DFT results

r²SCAN gives Mn$_{2}$Fe$_{3}$ in Fmmm, orthorhombic a formation energy of 0.21 eV atom⁻¹.